Simulation summary

crystal  symmetry  case  theory  remark  result
In3TeSeS  P3m1  -  r2SCAN meta-GGA  -  Drude ħω_p (rms average over x, y and z) 3.649 eV; unscreened plasma energy in the basal plane 3.479 eV; c-axis Drude plasma frequency 3.968 eV; ρ × λ (directional average) 24.59 10⁻¹⁶ Ω m²; in-plane ρ_0 × λ (⊥ c) 26.83 10⁻¹⁶ Ω m²; ρλ along the c-axis 21.08 10⁻¹⁶ Ω m²
Zn3GaO4 (zinc gallium oxide)  I-42m  -  DFT (PBEsol)  -  V/N 12.1 Å3/atom
Gd3ScO (gadolinium scandium oxide)  Pm-3m  -2.4% biaxial strain in the (001) plane  r2SCAN meta-GGA  not the ground state  net magnetic moment μ 4.84 Bohr magnetons per atom
Ta6C5 (tantalum carbide)  C2/m  -  r2SCAN meta-GGA  -  room-temperature resistivity 34.6 micro-ohm cm
VSnSSe3  Cm  on the lattice of ZrSnSSe3  MN15-L  -  calculated electronic band gap 0.00 eV
Bi2TeS  R3m  -  HSE06 hybrid DFT  -  electronic DOS in a window of about ±0.2 eV centered on the Fermi energy 0.377 states/eV per atom; average v_F 7.765 10⁵ m/s
NbRh3Ga2  P4/mmm  -  HSE06 hybrid DFT  without LO-TO splitting  maximum zone-center phonon frequency (no LO-TO splitting) 248 cm^-1
MgLa2 intermetallic  Cmcm  +0.5% biaxial strain in the (001) plane  r2SCAN meta-GGA  without LO-TO splitting  maximum zone-center phonon frequency (no LO-TO splitting) 198 cm^-1
LiHfNO  P-6m2  -  DFT (PBEsol)  -  minimum optical phonon frequency ω_min at the Γ point (imaginary modes negative) 251.9 cm^-1; direction-averaged optical dielectric constant 5.223; long-wavelength index of refraction (isotropic average) 2.285
GdOs2Si2  I4/mmm  -  HSE06 hybrid DFT  -  V/N 16.8 Å3/atom
Cs2SrSe2O8  R-3m  -  MACE-MPA-0 (machine-learned potential)  -  V/N 19.0 Å3/atom
V3W5 intermetallic  Im-3m  -  OFR2  -  V/N 14.7 Å3/atom